Calculated properties

## an O vacancy with added N near the interface of amorphous HfO2 on monolayer MoS2, 1.1 Å into the amorphous HfO2 from interface 1
r²SCAN+rVV10 results
remark: one site in one model; the defect moves or rebonds away from this site; the same calculation in HSE06 missed its lab check
Et − EV (+3/+1, ML MoS2): 0.16 eV